{"formula": "unpassivated Si0.5Ge0.5(100), p(2×2) buckled-dimer reconstruction", "case": "etch step SF6(g) → 2 F (each on 1 Si) + SF4 (on 1 Ge), where the SF4 is held only through its F, with no bond from its S to the surface (SF6 breaking its S-F bond), supercell cross-section 1.22 nm²", "xc": "r²SCAN+rVV10", "remark": "one random arrangement of the alloy", "fluorine–sulfur separation in the transition state for the bond that breaks [Å]": 1.84, "lower limit for the imaginary reaction-coordinate frequency of the activated complex [cm^-1]": 415}
{"formula": "bare rutile-phase TiO2(110) slab", "case": "etch step SF6(g) → F (on 1 Ti) + SF5 (on 1 O) (SF6 breaking its S-F bond), 1.15 nm^2 surface supercell", "xc": "r²SCAN+rVV10", "remark": "its electronic state is in doubt; sensitive to the slab's thickness; the saddle may be that of another motion", "interatomic F-S distance in the activated complex (bond cleaved by the reaction) [Å]": 2.90, "lower bound on the barrier's imaginary frequency along the reaction coordinate at the transition state [cm^-1]": 27}